Calculated properties

CaMnSiS4 in Pmn21 / r²SCAN / magnetic moment 0.00 μB/atom
orthorhombic Al₂CO in #33 / r²SCAN / magnetic moment 0.00 μB/atom
orthorhombic FeRu₅B₁₂ in #25 / r²SCAN / magnetic moment 0.00 μB/atom
tetragonal Ta₈W in #139 / r²SCAN / magnetic moment 0.00 μB/atom
orthorhombic Cd₂GaSbS₂ in #36 / r2SCAN+rVV10 / magnetic moment 0.00 μB/atom
rhombohedral Pb₂Bi₇Se in #160 / r2SCAN+rVV10 / magnetic moment 0.00 μB/atom
monoclinic Ga₈Sn₂O₁₅ in #15 / r²SCAN / magnetic moment 0.00 μB/atom
SiB2S3 in Im-3 / HSE / magnetic moment 0.00 μB/atom
Sb2Te5 in R-3m / optB86b-vdW / magnetic moment 0.00 μB/atom
tetragonal Mg₄RhPt in #97 / r²SCAN / magnetic moment 0.00 μB/atom
3R-MoS₂ in #160 / vdW-DF-cx / magnetic moment 0.00 μB/atom
Ba2LaAuO6 in C2/m / r²SCAN / magnetic moment 0.00 μB/atom
Bi6Sb3As in R3m / HSE06+D3 / magnetic moment 0.00 μB/atom
triclinic Bi₂CuI₇ in #1 / r2SCAN+rVV10 / magnetic moment 0.00 μB/atom
hexagonal K₃LiTe in #187 / r²SCAN / magnetic moment 0.00 μB/atom
monoclinic Mg₁₁HgAs₈ in #9 / r2SCAN+rVV10 / magnetic moment 0.00 μB/atom
rhombohedral CaTi₂O₂N₂ in #166 / r²SCAN / magnetic moment 0.00 μB/atom
rhombohedral Na₂BaBi₂ in #166 / HSE06+D3 / magnetic moment 0.00 μB/atom
β-V₂H in #12 / r²SCAN / magnetic moment 0.00 μB/atom
tetragonal NaLi₃Ag₂Sb₂ in #115 / r2SCAN+rVV10 / magnetic moment 0.00 μB/atom
orthorhombic Ag₃PS₄ in #31 / r2SCAN+rVV10 / magnetic moment 0.00 μB/atom
monoclinic AlIr₅V₆O₂₄ in #12 / r2SCAN+U / magnetic moment 0.00 μB/atom
orthorhombic CaNi₂O₄ in #57 / r²SCAN / magnetic moment 0.00 μB/atom
hexagonal YNb₃O₆ in #193 / r²SCAN / magnetic moment 0.00 μB/atom